Computed values

Crystal & Space group & Case & Method & Remark & Result \\
\hline
Sc$_{2}$Zn & I4/mmm & (100) surface, 8.1-Å-thick slab & PBEsol & - & γ$_{surf}$ 1.45 J/m2 \\
Ta$_{2}$Co & I4/mcm & substitutional In on the Ta site, 1 of 16 replaced & r2SCAN+SOC & doubtful: it includes the strain energy of another functional's geometry & ΔE$_{sub}$ 1.02 eV \\